DFT results

The (001) facet of Rb4Cs2O (space group No. 139) was studied in DFT-r2SCAN, where its WF equals 1.88 eV.
V3C (space group No. 71) was studied in DFT-r2SCAN (remark: the magnetic order is undecided), where its largest local moment equals 0.71 μ_B, its saturation magnetization equals 0.00 T, its spin polarization ratio at the Fermi energy (absolute value) equals 0.00 % and its ferromagnetic stabilization energy relative to the lowest competing magnetic order equals -3.5 meV per magnetic atom.
Sn2Ir2Ca3 (space group No. 57) was studied in r²SCAN+rVV10, where its cell volume per atom equals 23.8 Å^3/atom.
SnKSb (space group No. 186) was studied in r²SCAN's bands fitted to HSE06's (with spin-orbit coupling), where its input bandgap (HSE06+SOC) equals 0.65 eV.
Within Boltzmann equation in r²SCAN, with Be's mass set to 40, BeB2C2 (space group No. 59) (temperature: 300, grain: 20, mass of: Be, mass: 40.0) is found to have a κl,avg (T = 300 K, grain size 20 nm, BTE/r2SCAN, mass of one species altered) of 19.29 W/m·K.
Th2S3-type Ti2O3 was studied in HSE06, on the structure from r²SCAN, where its electronic contribution to the relative permittivity at the HSE06 level equals 13.34. Experiment gives Ti2O3 (R-3c) an electronic permittivity of 27.7 (along c, IR reflectance oscillator fit).
Nb2Mg4O9 (space group No. 165) was studied in DFT-HSE06, where its κL along a at room temperature (HSE06, BTE) equals 6.95 W/m·K, its lattice contribution to the thermal conductivity along b at room temperature (Boltzmann transport, HSE06 hybrid functional) equals 6.95 W/m·K, its BTE-predicted c-direction phonon thermal conductivity κph at room temperature in HSE06 equals 7.47 W/m·K, its phonon mean free path at 50% cumulative lattice thermal conductivity at room temperature (BTE, HSE06) equals 40.9 nm, its average lattice thermal conductivity without isotope scattering at room temperature from the Boltzmann transport equation using HSE06 equals 7.20 W/m·K and its fraction of the scattering of heat-carrying phonons arising from four-phonon (4ph) processes in an HSE06 Boltzmann transport calculation at room temperature equals 5.3 %.
Al3AgAs2Se2 (space group No. 115) was studied in a thermal average over PBEsol's bands (fitted to HSE06's), where its HSE06 conductivity effective mass of electrons equals 0.188 m₀.